| Compound | Space group | Method | Result |
|---|---|---|---|
| Sr4IrPd | C2/c | r²SCAN | n(Ir 5d) per atom summed over filled states 8.8; mean energy of the filled iridium 5d states measured from the Fermi level -1.82 eV; n(Pd 4d) per atom summed over filled states 9.8; mean energy of the filled palladium 4d states measured from the Fermi level -2.48 eV |
| Fe2CrO4 | P41 | r2SCAN+U | n(Fe 3d) per atom summed over filled states 6.0; VBM-referenced center of mass of the occupied Fe 3d partial DOS -4.93 eV; n(Cr 3d) per atom summed over filled states 4.1; VBM-referenced center of mass of the occupied Cr 3d partial DOS -3.20 eV; n(O 2p) per atom summed over filled states 5.1; VBM-referenced center of mass of the occupied O 2p partial DOS -4.54 eV |
| Mg2Zr2Zn15 | R-3m | r²SCAN | n(Zr 4d) per atom summed over filled states 3.8; mean energy of the filled zirconium 4d states measured from the Fermi level -1.85 eV; n(Zn 3d) per atom summed over filled states 10; mean energy of the filled zinc 3d states measured from the Fermi level -7.97 eV |
| L10 MnPd | P4/mmm | r²SCAN | n(Mn 3d) per atom summed over filled states 5.4; mean energy of the filled manganese 3d states measured from the Fermi level -3.96 eV; n(Pd 4d) per atom summed over filled states 9.4; mean energy of the filled palladium 4d states measured from the Fermi level -3.86 eV |
| C10H10N2O8S2Zn | P-1 | r2SCAN+rVV10 | n(C 2p) per atom summed over filled states 2.7; VBM-referenced center of mass of the occupied C 2p partial DOS -4.73 eV; n(O 2p) per atom summed over filled states 4.9; VBM-referenced center of mass of the occupied O 2p partial DOS -2.61 eV; n(S 3p) per atom summed over filled states 1.2; VBM-referenced center of mass of the occupied S 3p partial DOS -5.79 eV |
| FrCo(SO4)2 | P-1 | r2SCAN+U | n(Co 3d) per atom summed over filled states 6.7; VBM-referenced center of mass of the occupied Co 3d partial DOS -4.81 eV; n(S 3p) per atom summed over filled states 1.2; VBM-referenced center of mass of the occupied S 3p partial DOS -6.03 eV; n(O 2p) per atom summed over filled states 4.9; VBM-referenced center of mass of the occupied O 2p partial DOS -2.85 eV |
| BaSbF | P21/m | r2SCAN+rVV10 | n(F 2p) per atom summed over filled states 5.7; mean energy of the filled fluorine 2p states measured from the Fermi level -6.82 eV |
| Ba2Mg7F18 | P-1 | r²SCAN | n(Ba 5p) per atom summed over filled states 6.0; VBM-referenced center of mass of the occupied Ba 5p partial DOS -8.32 eV; n(F 2p) per atom summed over filled states 5.8; VBM-referenced center of mass of the occupied F 2p partial DOS -1.33 eV |
| Ta2SeS3 | P-6m2 | r2SCAN+rVV10 | n(Ta 5d) per atom summed over filled states 3.8; n(Se 4p) per atom summed over filled states 4.3; mean energy of the filled selenium 4p states measured from the Fermi level -3.09 eV; n(S 3p) per atom summed over filled states 4.4; mean energy of the filled sulfur 3p states measured from the Fermi level -3.38 eV |
| Mg2Rh4GaGe | P4/mmm | r²SCAN | n(Ge 4s) per atom summed over filled states 1.4; mean energy of the filled germanium 4s states measured from the Fermi level -9.88 eV; n(Ge 4p) per atom summed over filled states 2.9; mean energy of the filled germanium 4p states measured from the Fermi level -4.54 eV |
| Li6CaCl8 | Fm-3m | r²SCAN | n(Cl 3p) per atom summed over filled states 5.7; VBM-referenced center of mass of the occupied Cl 3p partial DOS -1.17 eV |
| LaAuSnS | R-3m | r2SCAN+rVV10 | n(La 5d) per atom summed over filled states 1.8; n(La 4f) per atom summed over filled states 0.2; mean energy of the filled lanthanum 4f states measured from the Fermi level -2.33 eV; n(Au 5d) per atom summed over filled states 9.6; mean energy of the filled gold 5d states measured from the Fermi level -4.84 eV; n(Sn 5s) per atom summed over filled states 1.6 |
| Ag5In2Sn | I4/mmm | r²SCAN | n(Ag 4d) per atom summed over filled states 9.8; mean energy of the filled silver 4d states measured from the Fermi level -5.23 eV; n(In 5s) per atom summed over filled states 1.3; mean energy of the filled indium 5s states measured from the Fermi level -5.87 eV; n(In 5p) per atom summed over filled states 2.4; mean energy of the filled indium 5p states measured from the Fermi level -3.64 eV |
| Fr3Sn2Br7 | I4/mmm | r2SCAN+rVV10 | n(Sn 5s) per atom summed over filled states 1.9; VBM-referenced center of mass of the occupied Sn 5s partial DOS -6.14 eV; n(Sn 5p) per atom summed over filled states 1.6; n(Br 4p) per atom summed over filled states 5.5; VBM-referenced center of mass of the occupied Br 4p partial DOS -3.41 eV |
| Ba3Pt2Ga4 | C2/m | r²SCAN | n(Ba 5p) per atom summed over filled states 5.9; mean energy of the filled barium 5p states measured from the Fermi level -13.78 eV; n(Pt 5d) per atom summed over filled states 9.1; mean energy of the filled platinum 5d states measured from the Fermi level -3.16 eV; n(Ga 4s) per atom summed over filled states 1.4; mean energy of the filled gallium 4s states measured from the Fermi level -6.09 eV |
| Sc6NS2 | P21/c | r²SCAN | n(Sc 3d) per atom summed over filled states 1.8; mean energy of the filled scandium 3d states measured from the Fermi level -1.60 eV; n(N 2p) per atom summed over filled states 4.3; mean energy of the filled nitrogen 2p states measured from the Fermi level -4.11 eV; n(S 3p) per atom summed over filled states 4.7; mean energy of the filled sulfur 3p states measured from the Fermi level -5.59 eV |